Simulation summary

| Crystal | Space group | Theory | Result |
|---|---|---|---|
| Cu15Nb2Se20V3 | #111 | r2SCAN meta-GGA | formation energy -0.59 eV per atom |
| Ho2Mo3Si4 | #14 | r2SCAN meta-GGA | mean Bader charge (Ho) 1.45 e; mean Bader charge (Mo) 0.19 e; mean Bader charge (Si) -0.87 e |
| Ba2Ga3InPd4 | #115 | r2SCAN meta-GGA | absorption of a small sphere in water (400 to 700 nm) 32 μm²/μm³; absorption of a small sphere in water (700 to 1350 nm) 4.4 μm²/μm³ |
| V2O2(CN2) | P-3m1 | r2SCAN shifted to the HSE06 gap | onset of direct absorption at 1 per μm 3.29 eV; calculated onset above band gap 0.46 eV; onset of direct absorption at 10 per μm 3.49 eV; direct absorption at 589 nm 0.00 per μm; efficiency of an ideal solar cell 0.5 μm thick by direct absorption 2.0 % |
| Ag2PdZn | #123 | r2SCAN meta-GGA | electrons per atom (filled shells, Pd 4d) 9.6; band centre from the Fermi level (filled shells, Pd 4d) -2.80 eV; electrons per atom (filled shells, Ag 4d) 9.9; band centre from the Fermi level (filled shells, Ag 4d) -5.08 eV; electrons per atom (filled shells, Zn 3d) 10; band centre from the Fermi level (filled shells, Zn 3d) -7.57 eV |
| AgPt6Sn | #123 | r2SCAN meta-GGA | volume 16.0 Å³ per atom |
| Ag3Cl2F6Ir | #12 | r2SCAN meta-GGA | net magnetic moment 0.00 μB per atom |
| AlNiPd6 | #65 | r2SCAN meta-GGA | nearest neighbours (Pd–Al) 2.51 Å; nearest neighbours (Ni–Pd) 2.57 Å |